First-principles data

SrSiF₆ (R3̄m, #166) was studied in PET-OMAD, Reuss's bound at 300 K (on a structure that the potential relaxed and DFT didn't), where its bulk modulus in the Reuss approximation at 300 K computed with a machine-learned force field equals 54 GPa.
Cs₂S (P6₃/mmc, #194) was studied in G0W0 from r2SCAN (with r2SCAN's spin-orbit coupling added), where its theoretical minimum direct band gap (G0W0+SOC) equals 4.21 eV and its theoretical ΔEg (direct minus fundamental, SOC-corrected G0W0) equals 0.05 eV.
Zn₂As₃Br (Cc, #9) was studied in DFT-HSE06, where its theoretical Eg equals 2.06 eV.
Within DFT-r2SCAN, RbSe (P6̄2m, #189) is found to have an electronic dielectric constant of 3.29.
Within DFT-r2SCAN, YRe2 (Fd-3m) is found to have a theoretical Eg of 0.00 eV. Experiment gives YRe2 (C14, P63/mmc) a band gap of 0 eV (a metal, no gap).
Li4IrPt3 (P-6m2) was studied in DFT-PBEsol, where its phonon-limited resistivity along the most conductive direction at 300 K equals 4.05 micro-ohm cm, its ratio of the largest to the smallest principal resistivity equals 34.54 and its line resistivity at 8 nm linewidth and 300 K (square cross-section) equals 8.1 micro-ohm cm.
ThNb₂Si₂C (P4/mmm, #123) was studied in DFT-PBE, where its calculated density equals 7.78 g/cm3, its E_hull (compound itself excluded from the hull) equals 38 meV atom⁻¹, its crystal binding energy relative to isolated atoms equals 6.83 eV per atom and its total DOS at the Fermi energy equals 0.56 per eV per atom.
Within r2SCAN+rVV10, NaBa₂O (Cmme, #67) is found to have a degree of current spin polarization (negative when minority-spin dominated) of 0.0 %.
KBF₄ (I4₁/amd, #141) was studied in r2SCAN+rVV10, where its min. optical phonon freq. (Γ point) equals 28 1/cm and its maximum zone-center phonon frequency with LO-TO splitting equals 1176 1/cm.
O3-NaScO2 (R-3m) was studied in DFT-r2SCAN, where its electronic dielectric constant equals 3.56, its wavenumber of the softest optical phonon equals 172 1/cm, its maximum zone-center phonon frequency with LO-TO splitting equals 659 1/cm and its Pekar factor 1/ε∞ − 1/ε_0 equals 0.213.
Within DFT-r2SCAN, BaNb2O5 (Cmmm) is found to have a calculated density of 6.51 g/cm3, an E_hull (compound itself excluded from the hull) of 29 meV atom⁻¹, a crystal binding energy relative to isolated atoms of 6.63 eV per atom and a total DOS at the Fermi energy of 0.22 per eV per atom.
Within DFT (LDA), LiTaMoO₆ (P2₁/c, #14) is found to have a V/N of 10.4 Å^3/atom.
Within DFT-HSE06, CsB(OH)4·2H2O (P-421c) is found to have a theoretical Eg of 6.98 eV.
BaCaSi (P4/nmm, #129) was studied in r2SCAN with independent particles and r2SCAN's gap, where its ε∞ (IPA) equals 16.39 and its spread in the absorption edge across light polarizations equals 0.93 eV.
Hg2Zn2TeSe3 (C2) was studied in DFT-HSE06, where its theoretical Eg equals 0.93 eV.
Within r2SCAN+rVV10, MnTlAs (P4/nmm, #129) is found to have a V/N of 23.6 Å^3/atom.
MgCdCl₄ (R3̄m, #166) was studied in DFT-HSE06, where its theoretical smallest direct gap equals 5.42 eV.
Within DFT-r2SCAN, NaNbWO₆ (R3, #146) is found to have a V/N of 12.8 Å^3/atom.
Within Boltzmann equation in PET-MAD, on a structure that the potential relaxed and DFT didn't, Cs₂CuInP₂ (Ibam, #72) (temperature: 300) is found to have an off-diagonal share of the lattice thermal conductivity at 300 K in an MLIP-based BTE calculation of 14 %, a fraction of the scattering of heat-carrying phonons arising from four-phonon (4ph) processes at 300 K in a Boltzmann transport calculation with a machine learning interatomic potential (MLIP) of 15 % and a MFP below which phonons contribute 50% of κ_lat at 300 K (ML potential, BTE) of 8.6 nm.
ZnBe₂N₂ (R3̄m, #166) was studied in r2SCAN, averaged at 300 K, where its mean hole effective mass mh* equals 1.15 m0.
Tl3SbS3 (R3m) (no spin) was studied in r2SCAN+rVV10, where its enthalpy of formation equals -0.43 eV per atom.
Within DFT (LDA), KTaMoO6 (R3m) is found to have an enthalpy of formation of -2.64 eV per atom.
Bi₂SiO₅ (Aem2, #39) was studied in DFT-r2SCAN, where its calculated density equals 7.88 g/cm3 and its crystal binding energy relative to isolated atoms equals 4.90 eV per atom.
Within r2SCAN+rVV10, Bi₂In₂Te₂Se₃ (R3̄m, #166) is found to have an enthalpy of formation of -0.43 eV per atom.